DFT results

harmonic transition-state theory on optB88-vdW//rev-vdW-DF2 run on reaction CH2NH2(a) → CHNH2(a) + H(a) on RhSi(011) in the MnP structure with Si termination (axes b < a < c) (remark: the same calculation in rev-vdW-DF2 missed its lab check on barriers) finished: log10 of the forward rate constant in s⁻¹ (200 °C) = 6.4, log10 of the forward rate constant in s⁻¹ (300 °C) = 7.7, log10 of the forward rate constant in s⁻¹ (400 °C) = 8.6, log10 of the backward rate constant in s⁻¹ (300 °C, per site at unit coverages) = 9.1
RPBE//r2SCAN+rVV10 run on α-cristobalite SiO2(101) surface with a single-silanol density of 4.9 nm⁻², reaction O-MoCl4* + AlHMe2 → O-MoHCl3* + AlMe2Cl (ligand swap with a co-reactant; following O-H* + MoCl5 → O-MoCl4* + HCl; the grafted Mo is bonded to one O of the surface), periodic surface cell, 1.63 nm² (remark: not checked against measurements; a lower path may exist) finished: activation barrier (from the adsorbed state) = 0.13 eV, transition-state energy (relative to the separated reactants) = -0.78 eV, reverse barrier (from the adsorbed products) = 0.15 eV, overall barrier (largest rise from any state to a later one, desorption included) = 0.13 eV
LAK + Boltzmann transport with a constant relaxation time run on MnP-type PtGe [Pnma], r2SCAN structure, axes b < a < c (remark: the same calculation in r2SCAN missed its lab check on Hall coefficients for a constant mean free path; the mean Hall coefficient's sign depends on the scattering that is assumed) finished: ordinary weak-field Hall coefficient at 295 K (negative if electron-like) (field along a) = 1.42 ×10⁻¹⁰ m³/C, ordinary weak-field Hall coefficient at 295 K (negative if electron-like) (field along b) = -3.15 ×10⁻¹⁰ m³/C, ordinary weak-field Hall coefficient at 295 K (negative if electron-like) (field along c) = 3.11 ×10⁻¹⁰ m³/C, ordinary weak-field Hall coefficient at 295 K (negative if electron-like) (averaged over directions) = 0.458 ×10⁻¹⁰ m³/C
HSE06-D3(BJ)//r2SCAN+rVV10 run on H-terminated Ge(110) (one H per surface Ge atom), etch step (*Ge)(*GeH)2GeF + HF(g) + NH3(g) → (*Ge)(*GeH)GeF2 + *GeH2 + NH3(g) (HF breaking the Ge-Ge chain bond, with NH3 as the proton's relay), supercell cross-section 1.36 nm² (remark: not checked against measurements) finished: co-adsorption energy of both molecules before reaction (negative if bound) = -0.93 eV, reaction energy (from the separated reactants to the separated products) = 0.59 eV, reaction energy (from the separated reactants to the adsorbed products, before desorption) = 0.35 eV, desorption energy of the gaseous product = 0.24 eV
optB88-vdW//rev-vdW-DF2 run on cyclopentadiene on the Ru(10-15) surface (remark: the same calculation in rev-vdW-DF2 missed its lab check) finished: adsorption energy (negative if bound) = -2.75 eV, formation energy (against CH4(g) and H2(g)) = 3.22 eV
scalar-relativistic CCSD(T) run on isolated neutral S–Mo atom pair, lowest state found, referenced to the free atoms (remark: not checked against measurements) finished: interaction energy (1.2 Å apart) = 44.18 eV, interaction energy (1.3 Å apart) = 27.10 eV, interaction energy (1.4 Å apart) = 15.55 eV, interaction energy (1.5 Å apart) = 8.006 eV, interaction energy (1.6 Å apart) = 3.131 eV, interaction energy (2 Å apart) = -3.381 eV
r2SCAN+rVV10 run on wurtzite AlN with compensating vacancies on 4.17% of the cation sites and compensating vacancies on 4.17% of the N sites, stress-free, Al46N46 cell, single domain finished: clamped-ion piezoelectric constant e33 = -0.34 C/m², internal-strain part of the piezoelectric constant e33 = 1.85 C/m², clamped-ion elastic constant C33 = 419 GPa
B3LYP-D4/C-PCM run on second TS of aqueous Ge–O bond scission by the HF/H3O⁺ pair in GeF3-OGe(OH)3 (a molecular model of GeO2), 3 further explicit waters, etchant at 1 mol/L, its parts already together, associative path; at this point: Ge-F forms and H transfer finished: Ge-O distance (bond to the leaving group) = 1.772 Å, magnitude of the imaginary frequency = 66 cm-1, Ge-F distance (forming bond) = 2.961 Å, angle between the forming bond and the bond to the leaving group = 76 degrees